r²SCAN+D3(BJ) gives C3Se8 (space group P-1) a maximum first-shell C–neighbour separation r_max of 1.866 Å. r²SCAN+D3(BJ) gives C38H22 (space group P21/c) (at 2 GPa) a maximum first-shell C–neighbour separation r_max of 1.428 Å and a relative change in volume ΔV/V_0 of -11.26 %. r²SCAN+D3(BJ) predicts that C2H6Se6 (space group P21/c) (at 4 GPa) has a maximum first-shell C–neighbour separation r_max of 1.433 Å and a relative change in volume ΔV/V_0 of -22.41 %. HSE06+D3 gives coronene (C24H12) (under 6 GPa pressure) a maximum first-shell C–neighbour separation r_max of 1.412 Å and a relative change in volume ΔV/V_0 of -20.16 %. DFT-r2SCAN predicts that ordered Hf0.5Ti1.5CN (space group Pmmm) (-1% (001) biaxial strain) has a maximum first-shell C–neighbour separation r_max of 2.230 Å and an ε_zz (z normal to the (001) plane) of 0.557 %. r²SCAN+D3(BJ) gives C7H11NO5 (space group P-1) (+2% strain applied along the [010] axis) a maximum first-shell C–neighbour separation r_max of 1.401 Å and a mean transverse strain ε_trans of -0.546 %. DFT-HSE06 predicts that ordered Si1.5Ge0.5C (space group Cmc21) has a maximum first-shell C–neighbour separation r_max of 1.943 Å. r²SCAN+D3(BJ) predicts that C34H20F4O2 (space group P-1) (under 1.5 GPa pressure) has a maximum first-shell C–neighbour separation r_max of 1.452 Å and a relative change in volume ΔV/V_0 of -8.078 %. r²SCAN+D3(BJ) gives CH3Cl3Sn (space group Pnma) (under 6 GPa pressure) a maximum first-shell C–neighbour separation r_max of 1.081 Å and a relative change in volume ΔV/V_0 of -24.75 %. DFT-r2SCAN gives W6Si3C2N (space group P2) (-0.5% biaxial strain in the (001) plane) a maximum first-shell C–neighbour separation r_max of 2.198 Å. HSE06+D3 predicts that CS2 (space group Cmce) (+3% (010) biaxial strain) has a maximum first-shell C–neighbour separation r_max of 1.543 Å and an ε_zz (z normal to the (010) plane) of -2.086 %. HSE06+D3 gives C6H2B2Cl2O4 (space group P-1) (under 6 GPa pressure) a maximum first-shell C–neighbour separation r_max of 1.387 Å and a relative change in volume ΔV/V_0 of -23.36 %. HSE06+D3 gives C18H14O2Se2 (space group P-1) (+3% (001) biaxial strain) a maximum first-shell C–neighbour separation r_max of 1.425 Å and an ε_zz (z normal to the (001) plane) of -3.250 %. r²SCAN+D3(BJ) predicts that C9H8BrNO (space group P-1) (at 8 GPa) has a maximum first-shell C–neighbour separation r_max of 1.488 Å and a relative change in volume ΔV/V_0 of -21.99 %. r²SCAN+D3(BJ) predicts that C2H6Br5SeTa (space group Cmc21) has a maximum first-shell C–neighbour separation r_max of 1.088 Å. rVV10 gives C7H13ClN2O5 (space group P21/c) (applied [001]–[010] shear of +3.6%) (remark: doubtful: the cell may not be fully relaxed) a maximum first-shell C–neighbour separation r_max of 1.160 Å. r²SCAN+D3(BJ) predicts that C8H7BrO2 (space group P-1) (+2% (001) biaxial strain) has a maximum first-shell C–neighbour separation r_max of 1.465 Å and an ε_zz (z normal to the (001) plane) of -1.710 %. DFT-r2SCAN predicts that orthorhombic Mo2C (+0.5% (100) biaxial strain) has a maximum first-shell C–neighbour separation r_max of 2.134 Å and an ε_zz (z normal to the (100) plane) of -0.466 %. DFT-r2SCAN gives W2Sc2BC2 (space group P1) (-1.6% (001) biaxial strain) a maximum first-shell C–neighbour separation r_max of 2.366 Å and an ε_zz (z normal to the (001) plane) of 0.738 %. DFT-r2SCAN predicts that ordered Hf2.5Zr0.5CP (space group Amm2) (+1.5% (100) biaxial strain) has a maximum first-shell C–neighbour separation r_max of 2.323 Å and an ε_zz (z normal to the (100) plane) of -0.975 %. DFT-r2SCAN gives Ti6C3S2 (space group C2/m) (-2% (100) biaxial strain) a maximum first-shell C–neighbour separation r_max of 2.171 Å and an ε_zz (z normal to the (100) plane) of 1.422 %. HSE06+D3 gives C4H12Si (space group Pnma) (under 4 GPa pressure) a maximum first-shell C–neighbour separation r_max of 1.088 Å and a relative change in volume ΔV/V_0 of -21.98 %. r²SCAN+D3(BJ) predicts that C14H14B2N2O12Pt (space group P-1) (under 3 GPa pressure) has a maximum first-shell C–neighbour separation r_max of 1.574 Å and a relative change in volume ΔV/V_0 of -11.52 %. r²SCAN+rVV10 predicts that C2N2Te3 (space group Pnma) (under 1 GPa pressure) has a maximum first-shell C–neighbour separation r_max of 1.164 Å and a relative change in volume ΔV/V_0 of -5.975 %. r²SCAN+D3(BJ) predicts that CN2OSe2 (space group P212121) (at 1 GPa) has a maximum first-shell C–neighbour separation r_max of 1.165 Å and a relative change in volume ΔV/V_0 of -5.742 %. DFT-r2SCAN predicts that Sn4Si9C (space group Cm) (-0.8% strain applied along the [001] axis) has a maximum first-shell C–neighbour separation r_max of 2.176 Å and a mean transverse strain ε_trans of 0.161 %. r²SCAN+D3(BJ) predicts that C10H8Br2Cl2N2Pt (space group P-1) (at 1 GPa) has a maximum first-shell C–neighbour separation r_max of 1.385 Å and a relative change in volume ΔV/V_0 of -5.886 %. r²SCAN+D3(BJ) predicts that C6H6In2F2O4 (space group P-1) (at 0.5 GPa) has a maximum first-shell C–neighbour separation r_max of 1.396 Å and a relative change in volume ΔV/V_0 of -2.420 %. r²SCAN+D3(BJ) gives C3H6N8 (space group P-1) (under 0.5 GPa pressure) a maximum first-shell C–neighbour separation r_max of 1.386 Å and a relative change in volume ΔV/V_0 of -2.157 %. r²SCAN+D3(BJ) predicts that C20H10N2 (space group P-1) (under 6 GPa pressure) has a maximum first-shell C–neighbour separation r_max of 1.440 Å and a relative change in volume ΔV/V_0 of -19.10 %. DFT-r2SCAN gives Si5C (space group P2/m) (-2.25% biaxial strain in the (001) plane) a maximum first-shell C–neighbour separation r_max of 1.632 Å. r²SCAN+D3(BJ) gives C2H6Br2SSe (space group P21/c) (at 0.5 GPa) a maximum first-shell C–neighbour separation r_max of 1.090 Å and a relative change in volume ΔV/V_0 of -3.953 %.